Crystal & Symmetry & Case & Theory & Remark & Principal ¹⁷O hyperfine value (smallest in size) [MHz] & Principal ¹⁷O hyperfine value (middle in size) [MHz] & Principal ¹⁷O hyperfine value (largest in size) [MHz] & Core-polarization part of the isotropic ¹⁷O hyperfine coupling [MHz] \\
\hline
hexagonal La2O3 & P-3m1 & Ni on La's site, charge -2, spin 1/2, about C1 symmetry, nucleus: O with 1 Ni at 2.10 Å and 5 La at 2.58 to 2.84 Å, 2.1 Å from the atom with the most spin & HSE & - & -21.7 & -21.8 & -44.6 & 5.68 \\
monoclinic HfO2 & P21/c & La on Hf's site next to Si on Hf's site, charge 0, spin 1/2, about C1 symmetry, nucleus: O with 1 O at 2.10 Å and 3 Hf at 2.11 to 2.17 Å, with the most spin & HSE & a lower, rearranged state exists & 12.3 & 12.9 & -253 & 75.8 \\
rutile titanium(IV) oxide & - & cobalt on the titanium site, charge +2, spin 3/2, about Cs symmetry, nucleus: O with 1 Co at 1.81 Å and 2 Ti at 2.22 to 2.24 Å, 2.57 Å from the atom with the most spin & HSE & a lower, rearranged state exists & 15.8 & 22.0 & -101 & 36.4 \\
cassiterite (tin(IV) oxide) & - & technetium on the tin site, charge 0, spin 3/2, about D2h symmetry, nucleus: O with 3 Sn at 2.06 to 2.07 Å, 3.81 Å from the atom with the most spin, mean of 4 alike & HSE & - & -1.49 & -1.74 & -2.48 & 0.21 \\
α-aluminum(III) oxide & - & carbon-gallium pair (C$_\text{Al}$–Ga$_\text{Al}$), charge +2, spin 1/2, about C1 symmetry, nucleus: O with 3 Al at 1.77 to 1.87 Å, 2.74 Å from the atom with the most spin & HSE & - & -0.06 & -0.09 & -11.1 & 2.75 \\
magnesium monoxide (MgO) & Fm$\bar{3}$m & boron-titanium pair (B$_\text{Mg}$–Ti$_\text{Mg}$), charge +2, spin 1/2, about C1 symmetry, nucleus: O with 5 Mg at 2.09 to 2.14 Å and 1 Ti at 2.15 Å, 2.15 Å from the atom with the most spin & HSE & - & 3.41 & 3.74 & -3.89 & 0.91 \\
monoclinic ZrO2 & P21/c & Nb on Zr's site next to interstitial H, charge -1, spin 1/2, about C1 symmetry, nucleus: O with 3 Zr at 2.13 to 2.23 Å and 1 Nb at 2.24 Å, 2.24 Å from the atom with the most spin & HSE & - & 2.79 & 4.80 & -5.41 & 0.95 \\
ZrSiO4 & I41/amd & Y on Zr's site next to a vacancy of O, charge 0, spin 1/2, about Cs symmetry, nucleus: O with 1 Si at 1.61 Å and 2 Zr at 2.15 to 2.30 Å, 1.61 Å from the atom with the most spin, mean of 2 alike & HSE & this charge is never the stable one & -21.3 & -21.9 & -50.3 & 7.33 \\